[B2GP-PLYP-D3(BJ)//ωB97X-D3(BJ)] gas-phase dissociative electron attachment e⁻ + GaCpMe → GaCp + CH3⁻ (remark: not checked against measurements): thermochemical threshold energy at 0 K = 0.27 eV
[B2GP-PLYP-D3(BJ)//ωB97X-D3(BJ)] gas-phase ion-pair formation e⁻ + CH2tBu → Me2C=CH2⁺ + CH3⁻ + e⁻, parent molecule: neopentyl radical (remark: not checked against measurements): thermochemical threshold energy at 0 K = 9.81 eV
[ωB97M-V//ωB97X-D3(BJ)] reaction SiF3(O2CH)(g) + e⁻ → SiF2(O2CH)⁺(g) + F(g) + 2e⁻ (remark: not checked against measurements): thermochemical threshold energy at 0 K = 13.94 eV
[B2GP-PLYP-D3(BJ)//ωB97X-D3(BJ)] GeHBr⁻ formation by electron attachment to gas-phase GeHBr2 with loss of a neutral bromine atom (remark: not checked against measurements): thermochemical threshold energy at 0 K = 0.69 eV
[ωB97M-V//ωB97X-D3(BJ)] the gas-phase dissociative electron attachment e⁻ + RuCl(CO)4 → Ru(CO)4 + Cl⁻ (remark: not checked against measurements): thermochemical threshold energy at 0 K = -0.64 eV
[ωB97M-V//ωB97X-D3(BJ)] gas-phase dissociative ionization e⁻ + SiHMe2 → SiHMe⁺ + CH3 + 2 e⁻ (remark: not checked against measurements): thermochemical threshold energy at 0 K = 10.94 eV
[r²SCAN-D4//ωB97X-D3(BJ)] gas-phase dissociative ionization e⁻ + InMe2Br → InMeBr + CH3⁺ + 2 e⁻ (remark: not checked against measurements): thermochemical threshold energy at 0 K = 12.51 eV
[CCSD(T)//ωB97X-D3(BJ)] reaction WHF4(g) + e⁻ → WHF3⁺(g) + F(g) + 2e⁻ (remark: not checked against measurements): thermochemical threshold energy at 0 K = 13.54 eV
[CCSD(T)//ωB97X-D3(BJ)] gas-phase ion-pair formation e⁻ + Mo(CNMe) → Mo⁺ + CNMe⁻ (as loosely held pieces) + e⁻, CNMe: methyl isocyanide (remark: not checked against measurements; a ground state's spin is unsure): thermochemical threshold energy at 0 K = 7.85 eV
[PBE0-D3(BJ)//ωB97X-D3(BJ)] dissociative ionization of gaseous OsH by electron impact to form Os⁺ + H + 2 e⁻ (remark: not checked against measurements): thermochemical threshold energy at 0 K = 10.82 eV
[r²SCAN-D4//ωB97X-D3(BJ)] the gas-phase dissociative ionization e⁻ + CoF(NH2) → CoF + NH2⁺ + 2 e⁻ (remark: not checked against measurements; an electronic state is unsure; a ground state's spin is unsure): thermochemical threshold energy at 0 K = 14.67 eV
[CCSD(T)//ωB97X-D3(BJ)] the gas-phase dissociative ionization e⁻ + Se(OH)(OiPr) → Se(OH) + OiPr⁺ (rearranged) + 2 e⁻ (remark: not checked against measurements): thermochemical threshold energy at 0 K = 8.27 eV